HSE06 on r2SCAN+rVV10 geometries predicts that monolayer WS2 on a polar monolayer of α-In2Se3-type Ga2S3 (2×2 on √3×√3 cells, rotated by 30°, the polar layer strained to fit, the polar layer's dipole towards WS2, which lies on its fourfold side) (remark: not checked against measurements) has a calculated band gap of 2.26 eV.
r2SCAN+rVV10 gives the band of the antisymmetric N-H stretch of weakly hydrogen-bonded NH2 bonded to Al (6 modes per cell) on AlN(0001), with NH2 on three in four of the top Al atoms and NH3 on the rest (1.0 nm² cell) (remark: not checked against measurements; the slab has an unscreened polarization field) an infrared intensity (per cell, field normal to the surface) of 0.8 km/mol.
HSE06+rVV10 on r2SCAN+rVV10 geometries predicts that Li (single atom) / free-standing pristine 1L 1T-PtS2 (where it lands, in a periodic sheet of 48 atoms) (remark: the spin state depends on the k-mesh) has a highest filled level relative to the vacuum (on the atom's side) of -4.57 eV and a lowest empty level relative to the vacuum (on the atom's side) of -3.90 eV.
ωB97M-V//PBE0-D3(BJ) predicts that the gas-phase reaction Ag(NEt2) → Ag(NHEt) + C2H4 (remark: not checked against measurements) has a reaction enthalpy at 298 K of 83.2 kJ/mol, a Gibbs energy of reaction at 298 K and 1 bar of 33 kJ/mol, a Gibbs energy of reaction at 500 K and 1 bar of -2 kJ/mol and a Gibbs energy of reaction at 700 K and 1 bar of -36 kJ/mol.
HSE06 on r2SCAN geometries predicts that a Zn atom (bonded to 4 O; 2.37 Å from the defect) at an O vacancy (charge 0; the missing O was bonded to 4 Zn; nearest metals Zn at 1.5 Å, Zn at 1.6 Å, Zn at 2.3 Å, Zn at 2.4 Å and Zn at 3.6 Å) in amorphous Ga-Zn oxide (Ga:Zn = 1:5) (remark: such values missed their lab check; a learned potential made the glass) has a quadrupole coupling C_Q of ⁶⁷Zn of 19.0 MHz.
harmonic transition-state theory on r2SCAN+rVV10//rev-vdW-DF2 gives the reaction HCl* + O* → OH* + Cl* on Mo/Si-terminated tetragonal MoSi2(110) (remark: the same calculation in rev-vdW-DF2 missed its lab check on barriers; the saddle has no imaginary mode on a rigid slab) a log10 of the forward rate constant in s⁻¹ (200 °C, per site at unit coverages) of 9.6, a log10 of the forward rate constant in s⁻¹ (300 °C, per site at unit coverages) of 10.0, a log10 of the forward rate constant in s⁻¹ (400 °C, per site at unit coverages) of 10.3 and a log10 of the backward rate constant in s⁻¹ (300 °C, per site at unit coverages) of 4.5.
ωB97M-V/C-PCM//B3LYP-D4 predicts that aqueous Ge-H bond hydrolysis in GeH(GeH3)(OH)-H (a Ge model cluster) (3 further explicit waters, in pure water, direct path with no adduct) (remark: this method missed its lab check) has a Gibbs energy of the reactant complex relative to the separated reactants (25 °C) of 16.1 kJ/mol, a Gibbs energy of the transition state relative to the separated reactants (Ge-O forms, Ge-H breaks and 3 H transfers, 25 °C) of 174.2 kJ/mol and a Gibbs energy of the product complex relative to the separated reactants (25 °C) of -1.2 kJ/mol.
r2SCAN+rVV10 predicts that O adsorbed on clean TiN(100), coverage 22.4 nm⁻² (0.71 nm² cell) (remark: a rebuilt layer, which a real surface needn't reach; the slab may be too thin) has a mean Bader charge (added O bonded to 2 Ti, with at least one of those over 0.6 Å above it) of -1.07 e and a mean O-Ti bond length (added O bonded to 2 Ti, with at least one of those over 0.6 Å above it) of 1.824 Å.
ωB97X-V gives the product complex of the gas-phase ligand exchange MoOCl4 + AlH3 → MoH(O)Cl3 + AlH2Cl (singlet) a Al-Cl distance (bond that the reaction forms) of 2.09 Å and a Al-Cl Mayer bond order (bond that the reaction forms) of 1.21.
HSE06 ΔSCF on r2SCAN geometries predicts that a Sn_Si-Cu_i pair in quartz (SiO2) in P3221, #154 (charge +1, atom: O with 1 Si at 1.65 Å, 1 Cu at 1.89 Å and 1 Sn at 1.99 Å, 1.9 Å from the defect) (remark: such values missed their lab check) has a core-level O 1s binding-energy shift (relative to the perfect crystal) of 1.15 eV.
DFT (r2SCAN) gives interstitial molecular O2 in amorphous Ga2O3 (at a site beside a void where it rests at charge 0 as a triplet O2 molecule, with O bonded to no metal, and O bonded to no metal, Fermi level at the conduction band minimum, against O2 gas) (remark: a learned potential made the glass; not checked against measurements, and a related check on crystals missed; without dispersion; one site in one model) a formation energy (charge 0) of 0.26 eV, a formation energy (charge -1) of -0.56 eV and a formation energy (charge -2) of -1.05 eV.
transition-state theory on r2SCAN+rVV10 predicts that the reaction MoCl5 → MoCl4* + Cl* on bare Ta(110) (1.23 nm² cell, gas at 10 Pa) (remark: this method missed its lab check on sticking probabilities; a lower, reacted state exists; no saddle was found; the path is probably at a poor site; the product can fall back, so it assumes a further step that takes 1 s) has a log10 of the net rate per site in s⁻¹, ignoring competing reactions (150 °C) of -4.3, a log10 of the net rate per site in s⁻¹, ignoring competing reactions (250 °C) of -3.5, a log10 of the net rate per site in s⁻¹, ignoring competing reactions (350 °C) of -3.0 and a log10 of the net rate per site in s⁻¹, ignoring competing reactions (450 °C) of -2.7.
PBEsol ΔSCF on r2SCAN+rVV10 geometries gives a surface Si atom (bonded to 3 Co and 3 Si, and to Cl of the adsorbate; 0.1 Å below the adsorbate-free surface's top heavy atom; one of 3 alike) beside intact adsorbed BCl3 on bare CoSi2(111), ending in a Si-Co-Si trilayer (coverage 0.91 per nm²) (remark: its lab check passed, but had no case like this; at best metastable, as a reacted form is lower) a core-level Si 2p3/2 binding energy (from the Fermi level, calibrated to one measured line) of 99.67 eV and a core-level Si 2p3/2 binding-energy shift (relative to the substrate's own line) of 0.10 eV.
DFT (r2SCAN) gives Nb substituting for Ru at the (10-11) coherent twin boundary in Ru in P63/mmc, #194 a Bader charge of Nb (on the tighter site in the fault plane) of 1.28 e, a distance from Nb to its nearest atom (on the tighter site in the fault plane) of 2.546 Å, a Bader charge of Nb (far from the fault) of 1.32 e, a distance from Nb to its nearest atom (far from the fault) of 2.676 Å and a relaxation volume (far from the fault) of 4.1 Å³.
transition-state theory on HSE06-D3(BJ)//r2SCAN+rVV10 gives the reaction [C5H7O2]* + MoCl5 → Cl* + [C5H7O2]MoCl4* at a full inhibitor layer of acetylacetone (enol) (bound by Hacac + OH* → C5H7O2* + H2O; 2.8 per nm²), less one molecule per cell, on Cu2O(100) with 5.6 bridging OH per 100 Å² (model for the native oxide on copper) (1.43 nm² cell, gas at 10 Pa) (remark: not checked against measurements; its electronic state is in doubt; with estimated vibrations) a log10 of the rate constant of the reaction from the adsorbed state in s⁻¹ (400 °C) of 1.1.
hybrid DFT (HSE06) gives a H_i-H_i pair in beta-Si3N4 in P63/m, #176 (charge -1, spin 1/2, about Cs symmetry, nucleus: Si with 4 N at 1.74 to 1.85 Å, with the most spin, mean of 2 alike) (remark: this charge is never the stable one; the isotropic part lacks core polarization) a principal ²⁹Si hyperfine value (smallest in size) of -55.4 MHz, a principal ²⁹Si hyperfine value (middle in size) of -55.5 MHz and a principal ²⁹Si hyperfine value (largest in size) of -128 MHz.